* 2×1-reconstructed Si(100) with each dimer atom terminated by one H, reaction Si-H* + Ni(iPr-amd)2 → Si-Ni(iPr-amd)* + HiPr-amd (ligand exchange on a hydrogen-ended surface; iPr-amd = N,N'-diisopropylacetamidinato), 1.18 nm² surface cell: transition-state theory on rev-vdW-DF2//r²SCAN+rVV10 (remark: not checked against measurements; a lower path may exist; a spin crossing wasn't calculated; crowded by its periodic images) log10 of the rate constant of crossing the barrier in s⁻¹ (from the adsorbed state, 100 °C) -3.6, log10 of the rate constant of crossing the barrier in s⁻¹ (from the adsorbed state, 200 °C) -0.1, log10 of the rate constant of crossing the barrier in s⁻¹ (from the adsorbed state, 300 °C) 2.2, log10 of the rate constant of crossing the barrier in s⁻¹ (from the adsorbed state, 400 °C) 3.8
* slab of Ge(111) whose top-layer atoms are each capped with one H, etch step (*Ge)SiCl3 + HF(g) + H2O(g) → *GeH + H2O(g) + SiCl3F(g) (HF breaking the last Si-Ge back bond, with H2O as the proton's relay), 1.25 nm² surface cell: transition-state theory on HSE06-D3(BJ)//r²SCAN+rVV10 with a ωB97M-V cluster correction (remark: r2SCAN+rVV10 missed its lab check on barriers) log10 of the rate constant of crossing the barrier in s⁻¹ (from the adsorbed state, 25 °C) -19.5, log10 of the rate constant of crossing the barrier in s⁻¹ (from the adsorbed state, 250 °C) -6.9, log10 of the rate constant of crossing the barrier in s⁻¹ (from the adsorbed state, 600 °C) -0.2